Simulation summary

At the r²SCAN on HSE06 geometries level, an yttrium-for-tin substitution (Y_Sn) in cassiterite (tin dioxide) (charge 0, spin 1/2, about Cs symmetry, nucleus: Sn with 6 O at 1.99 to 2.14 Å, 2.14 Å from the atom with the most spin) (remark: the isotropic part lacks core polarization) shows an isotropic ¹¹⁹Sn hyperfine coupling constant A_iso of 132 MHz and an anisotropic part (A∥ − a)/2 of the ¹¹⁹Sn hyperfine interaction of 4.04 MHz.